First-principles data

[PBEsol on HSE06 geometries] diamond (carbon), complex formed by a single vacancy and substitutional N, -1 charge state, spin-1, near-C_3v symmetry: summed spin population Σρ(C) = 1.99 electrons, summed spin population Σρ(N) = 0.01 electrons
[r2SCAN on HSE06 geometries] alpha-quartz silicon(IV) oxide, C atom occupying an O lattice site, spin-1/2 center with charge -1 and roughly C1 symmetry: summed spin population Σρ(C) = 0.80 electrons, summed spin population Σρ(O) = 0.12 electrons, summed spin population Σρ(Si) = 0.08 electrons